Simulation summary

1. orthorhombic LaCu₂Sb₂Se₂O₄ in Fmmm, orthorhombic, Ni_Cu, substituted fraction x = 1/6: r2SCAN DOS within ~0.4 eV of EF 0.271 states/eV per atom, spin polarization P close to the Fermi level -6.33 %, net spin magnetization integrated over the cell 1.188 μB, highest spin moment of any atom 0.935 μB